First-principles data

When a neutral Ni-on-Ti antisite (site 2 of 2) in AlNi2SbTi2 (space group R3m, no. 160) (24-atom simulation cell) is calculated with GGA-PBEsol (remark: doubtful: the moment doesn't fit the electron count, so bands are partly filled on this k-mesh), the computed energy gap between occupied and unoccupied states is 0.000 eV.

We ran GGA-PBE on the (100) surface of Al4CuPt (space group I422, no. 97) (6.1 Å thick) and found that its work function Φ is 4.37 eV.

We ran GGA-PBEsol on cubic barium lead oxide and found that its VRH shear modulus G is 66.17 GPa, its E_VRH is 165.9 GPa, its elastic stiffness coefficient c11 is 226.4 GPa, its elastic stiffness coefficient c12 is 55.23 GPa and its elastic stiffness coefficient c44 is 55.68 GPa.

We ran GGA-PBE on HfN8Pb2Si3 (space group Pm, no. 6) and found that its electron effective mass is 0.37 m_0.